Task: estimate the DFT-LDA result for BiCdRbBr₆ in P312 (remark: doubtful: it relaxed to a cell whose proportions differ from the given one's by over 8%).
Answer: directionally averaged hole effective mass (harmonic mean) 2.410 m0

Task: estimate the hybrid DFT (HSE06) result for Sr2SiS4 in P21/m.
Answer: electron effective mass m* 0.85 m0

Q: What does DFT (r2SCAN) give for K₂CN₂ in I4/mmm?
A: The calculated bandgap energy is 2.50 eV.

Q: What does DFT (r2SCAN) give for TiPdNiAl in P-6m2 (+2% biaxial strain in the (10-10) plane, other dimensions held)?
A: The density of electronic states g(E) within roughly 0.2 eV on either side of the Fermi level is 0.707 states/eV per atom, the strain-induced change in total energy is 12.45 meV/atom and the mean in-plane stress (negative in compression) is 6.804 GPa.